Calculated properties

crystal; case; functional; remark; result
dissociation step CH3CH(a) → CH3(a) + CH(a) on the Si-terminated (10-11) slab of hexagonal MoSi2; -; harmonic transition-state theory on optB88-vdW//rev-vdW-DF2; the same calculation in rev-vdW-DF2 missed its lab check on barriers; "200 °C forward rate constant, log10(k/s⁻¹) -5.4; 300 °C forward rate constant, log10(k/s⁻¹) -2.1; 400 °C forward rate constant, log10(k/s⁻¹) 0.2; log₁₀(k_−1/s⁻¹), reverse step, per site with θ = 1 for each reacting adsorbate, T = 300 °C -3.0"
the reaction CH3CH(CH3)OH* → CH3CH(CH3)O* + H* on Cu(111); -; harmonic transition-state theory on rev-vdW-DF2; this method missed its lab check on barriers; "200 °C forward rate constant, log10(k/s⁻¹) 3.1; 300 °C forward rate constant, log10(k/s⁻¹) 4.8; 400 °C forward rate constant, log10(k/s⁻¹) 6.0; log₁₀(k_−1/s⁻¹), reverse step, per site with θ = 1 for each reacting adsorbate, T = 300 °C 3.6; base-10 logarithm of the reactive sticking coefficient at 300 °C -7.0"
reaction Ir(CH2CHCH2)3* + O* → Ir(CH2CHCH2)2* + CH2CH(CH2)O* on the Ir(111) surface; -; harmonic transition-state theory on r2SCAN+rVV10//rev-vdW-DF2; "the same calculation in rev-vdW-DF2 missed its lab check on barriers; only an estimate, as no saddle converged"; "log10 of the forward rate constant in s⁻¹ at 200 °C, per site at unit coverages 7.2; log10 of the forward rate constant in s⁻¹ at 300 °C, per site at unit coverages 8.0; log10 of the forward rate constant in s⁻¹ at 400 °C, per site at unit coverages 8.6; log₁₀(k_−1/s⁻¹), reverse step, per site with θ = 1 for each reacting adsorbate, T = 300 °C -17.1"
CH2C(O)CHC(C)O(a) → CHC(O)CHC(C)O(a) + H(a) on the Rh(211) facet; -; harmonic transition-state theory on rev-vdW-DF2; this method missed its lab check on barriers; "200 °C forward rate constant, log10(k/s⁻¹) 5.3; 300 °C forward rate constant, log10(k/s⁻¹) 6.6; 400 °C forward rate constant, log10(k/s⁻¹) 7.6; log₁₀(k_−1/s⁻¹), reverse step, per site with θ = 1 for each reacting adsorbate, T = 300 °C 6.9"
reaction MoCpN* → Mo(Cp)* + N* on Mo(110); -; harmonic transition-state theory on RPBE//rev-vdW-DF2; -; "200 °C forward rate constant, log10(k/s⁻¹) 3.3; 300 °C forward rate constant, log10(k/s⁻¹) 5.1; 400 °C forward rate constant, log10(k/s⁻¹) 6.3; log₁₀(k_−1/s⁻¹), reverse step, per site with θ = 1 for each reacting adsorbate, T = 300 °C 8.2"
the reaction Ta(CH3NCH2)* → Ta* + CH3NCH2* on Al-terminated Al3Ta(110); -; harmonic transition-state theory on RPBE//rev-vdW-DF2; -; "200 °C forward rate constant, log10(k/s⁻¹) -1.5; 300 °C forward rate constant, log10(k/s⁻¹) 1.2; 400 °C forward rate constant, log10(k/s⁻¹) 3.1; log₁₀(k_−1/s⁻¹), reverse step, per site with θ = 1 for each reacting adsorbate, T = 300 °C 11.7"
the reaction AlH2(Cp)* → AlH(Cp)* + H* on Al/Ni-terminated NiAl(110); -; harmonic transition-state theory on rev-vdW-DF2; "this method missed its lab check on barriers; no saddle, as the path falls straight to the products"; "200 °C forward rate constant, log10(k/s⁻¹) 11.3; 300 °C forward rate constant, log10(k/s⁻¹) 11.4; 400 °C forward rate constant, log10(k/s⁻¹) 11.4; log₁₀(k_−1/s⁻¹), reverse step, per site with θ = 1 for each reacting adsorbate, T = 300 °C 10.6; base-10 logarithm of the reactive sticking coefficient at 300 °C 0.0"
the reaction C2H5* → C2H4* + H* on Si-terminated Mo3Si(110); -; harmonic transition-state theory on rev-vdW-DF2; this method missed its lab check on barriers; "200 °C forward rate constant, log10(k/s⁻¹) 1.4; 300 °C forward rate constant, log10(k/s⁻¹) 3.3; 400 °C forward rate constant, log10(k/s⁻¹) 4.6; log₁₀(k_−1/s⁻¹), reverse step, per site with θ = 1 for each reacting adsorbate, T = 300 °C 9.4"
reaction CHCCHCCCH* + O* → CHCCCHCC* + OH* on the Ru(10-11) surface; -; harmonic transition-state theory on optB88-vdW//rev-vdW-DF2; the same calculation in rev-vdW-DF2 missed its lab check on barriers; "log10 of the forward rate constant in s⁻¹ at 200 °C, per site at unit coverages -2.7; log10 of the forward rate constant in s⁻¹ at 300 °C, per site at unit coverages 0.1; log10 of the forward rate constant in s⁻¹ at 400 °C, per site at unit coverages 2.1; log₁₀(k_−1/s⁻¹), reverse step, per site with θ = 1 for each reacting adsorbate, T = 300 °C 4.3"
reaction TiCl4* + SiH3* → TiCl3* + SiH3Cl* on Si-terminated C49-TiSi2(021) (axes a < c < b); -; harmonic transition-state theory on rev-vdW-DF2; "this method missed its lab check on barriers; a lower minimum lies just before the saddle; DFT didn't follow the whole path"; "log10 of the forward rate constant in s⁻¹ at 200 °C, per site at unit coverages 4.3; log10 of the forward rate constant in s⁻¹ at 300 °C, per site at unit coverages 5.6; log10 of the forward rate constant in s⁻¹ at 400 °C, per site at unit coverages 6.6"
SiI2N(C(CH3)(NCH3))(CH3)* → SiIN(C(CH3)(NCH3))(CH3)* + I* on the Si-terminated NiSi2(111) surface; -; harmonic transition-state theory on r2SCAN+rVV10//rev-vdW-DF2; "the same calculation in rev-vdW-DF2 missed its lab check on barriers; no saddle was found on the path"; "200 °C forward rate constant, log10(k/s⁻¹) 13.0; 300 °C forward rate constant, log10(k/s⁻¹) 13.1; 400 °C forward rate constant, log10(k/s⁻¹) 13.1; log₁₀(k_−1/s⁻¹), reverse step, per site with θ = 1 for each reacting adsorbate, T = 300 °C 8.2"
reaction cyclo[CH2CH2CH2CH2CH2]* → cyclo[CH2CH2CH2CH2CH]* + H* on Si-terminated ZrSi2(021) (axes c < a < b); -; harmonic transition-state theory on RPBE//rev-vdW-DF2; "the barrier may be too low, as DFT didn't follow the whole path; the reactant is unbound in this method, so this means little"; "200 °C forward rate constant, log10(k/s⁻¹) -2.5; 300 °C forward rate constant, log10(k/s⁻¹) -0.1; 400 °C forward rate constant, log10(k/s⁻¹) 1.6"
reaction NiI* → Ni* + I* on Ni-terminated δ-Ni2Si(100) (axes b < a < c); -; harmonic transition-state theory on r2SCAN+rVV10//rev-vdW-DF2; "the same calculation in rev-vdW-DF2 missed its lab check on barriers; no saddle was found on the path"; "200 °C forward rate constant, log10(k/s⁻¹) 5.4; 300 °C forward rate constant, log10(k/s⁻¹) 6.8; 400 °C forward rate constant, log10(k/s⁻¹) 7.9; log₁₀(k_−1/s⁻¹), reverse step, per site with θ = 1 for each reacting adsorbate, T = 300 °C 9.5"
reaction Co(CH3CH(CH3)NCHCHNC(CH3)CH3)(iPr-dad)* → Co(iPr-dad)* + CH3CH(CH3)NCHCHNC(CH3)CH3* on Al/Co-terminated CoAl(110); iPr-dad: 1,4-diisopropyl-1,4-diazabutadiene; harmonic transition-state theory on optB88-vdW//rev-vdW-DF2; "the same calculation in rev-vdW-DF2 missed its lab check on barriers; the program warned about an electronic state; the barrier may be far too high, as the path may not begin at the reactant's lowest pose"; "200 °C forward rate constant, log10(k/s⁻¹) -2.4; 300 °C forward rate constant, log10(k/s⁻¹) 0.3; 400 °C forward rate constant, log10(k/s⁻¹) 2.2"
reaction Al(Cp)* → Al* + (Cp)* on Al-terminated θ-CuAl2(001) precovered with 10.9 Al per nm²; 1.46 nm² cell; harmonic transition-state theory on RPBE//rev-vdW-DF2; the surface itself rearranges; "200 °C forward rate constant, log10(k/s⁻¹) 4.1; 300 °C forward rate constant, log10(k/s⁻¹) 5.4; 400 °C forward rate constant, log10(k/s⁻¹) 6.4"
reaction MoH(NH2)Cp2* + H* → Mo(NH2)Cp2* + H2* on Mo/N-terminated β-Mo2N(001); -; harmonic transition-state theory on r2SCAN+rVV10//rev-vdW-DF2; "the same calculation in rev-vdW-DF2 missed its lab check on barriers; further bonds break past the saddle"; "log10 of the forward rate constant in s⁻¹ at 200 °C, per site at unit coverages -0.6; log10 of the forward rate constant in s⁻¹ at 300 °C, per site at unit coverages 1.9; log10 of the forward rate constant in s⁻¹ at 400 °C, per site at unit coverages 3.7; log₁₀(k_−1/s⁻¹), reverse step, per site with θ = 1 for each reacting adsorbate, T = 300 °C 6.6"